First-principles data

Task: estimate the TASK result for Cu interstitial near the amorphous SiO₂/amorphous InGaZnO₄ interface (amorphous InGaZnO₄ layer, 0.2 Å away from interface 2, bonded to 4 oxygen atom(s) when the charge is +3 and 2 when it is +1) (remark: one site in one model; shallow levels aren't counted).
Answer: stable charge with the Fermi level at the VBM of amorphous InGaZnO4 2 e and stable charge with the Fermi level at the CBM of amorphous InGaZnO4 1 e

Q: What does TASK give for an O vacancy with added NH near the a-Al₂O₃/a-InGaZnO₄ interface (0.4 Å into the a-Al₂O₃ from interface 2) (remark: one site in one model; shallow levels aren't counted; the passivant doesn't stay bonded at the defect; includes a wider rearrangement of the stack; a more oxidized form may be more stable; a charge that is stable in HSE06 wasn't tried in r2SCAN)?
A: The stable charge with the Fermi level at the VBM of amorphous InGaZnO4 is 6 e.